First-principles data

formula & system & functional & remark & result \\
\hline
Ru(0001) with 1 ML of H in fcc sites & surface Ru atom (bonded to 2 H and 9 Ru, and to O of the adsorbate; level with the adsorbate-free surface's top heavy atom; one of 3 alike) beside reacted butanal (turned into C4H9O (with H from the slab, on Ru)), areal coverage of 0.99 per square nanometer & PBEsol ΔSCF on r2SCAN+rVV10 geometries & its lab check passed, but had no case like this; other products may be lower & Ru 3d5/2 binding energy (referenced to the Fermi level, calibrated to one measured line) 279.98 eV; Ru 3d5/2 BE shift from the substrate signal -0.02 eV \\
an O vacancy near the interface of orthorhombic Hf0.5Zr0.5O2(100) on amorphous SiO2 & 3.3 Å into the amorphous SiO2 from interface 2, at a site bonded to 2 Si, Fermi level at the VBM of orthorhombic Hf0.5Zr0.5O2, against O2 molecules & r²SCAN & one site in one model; not checked against measurements & E_f (q = +2) 4.27 eV; E_f (q = +1) 5.49 eV; E_f (q = 0) 5.60 eV \\